Simulation summary

[PBE] AuCd-type MoPt, (001) face, thickness t = 4.9 Å: calculated band gap = 0.00 eV
[PBE] YSc2In2N5 (space group #107): volume = 12.8 Å³/atom
[PBEsol] L10 PdPt, (101) face, thickness t = 6.8 Å (remark: doubtful: it includes the strain energy of another functional's geometry): surface energy = 1.89 J/m2
[PBEsol+D3(BJ)] ordered CdS0.6Se0.4 (space group #8), neutral Se vacancy (site 2 of 2), 30-atom simulation cell, with respect to the elemental phases (remark: doubtful: it includes the strain energy of another functional's geometry): formation energy = 3.23 eV
[LAK] BiNbO4 (bismuth orthoniobate) (space group #141): mean electron effective mass = 0.53 m_e
[optB86b-vdW] GeBiSbTe4 (space group #160), nanosheet, 2-layer-thick film (remark: doubtful): electron affinity = 4.31 eV
[rVV10] 2H-tin(IV) sulfide (space group #164): calculated band gap = 0.99 eV; vs expt.: band gap = 2.2 eV (2H, indirect)
[PBEsol] ordered Ga0.25Al0.75As (space group #6): elastic Debye temperature = 360.4 K
[r2SCAN] chalcopyrite silver indium diselenide, (110) face, thickness t = 6.6 Å: electron affinity = 4.15 eV
[PET-OMat-S (machine-learned potential)] ThCoSn (space group #189): bulk modulus = 108 GPa
[revPBE] ordered Ga0.6Al0.4P (space group #160), (11-20) face, thickness t = 5.8 Å: electron affinity = 4.77 eV
[PW91] ordered In0.5Ga1.5O3 (space group #8): calculated band gap = 1.68 eV; vs expt.: In0.5Ga1.5O3 (alloy): band gap = 4.55 eV (PLD film)
[MACE-MPA-0 (machine-learned potential)] TiNbRu4Al2 (space group #166), Sn incorporated on the Al sublattice, 1/8 substitution: substitution energy = 0.93 eV
[RPBE] Al2TaNbO8 (space group #8): mean electron effective mass = 1.48 m_e
[LDA] W2SSe2Te (space group #8) (remark: doubtful: it includes the strain energy of another functional's geometry): formation energy = -0.56 eV/atom
[PBEsol+D3] Ga2AlP2As (space group #156), neutral Ga interstitial, 24-atom simulation cell, with respect to the elemental phases (remark: doubtful: it includes the strain energy of another functional's geometry): formation energy = 2.58 eV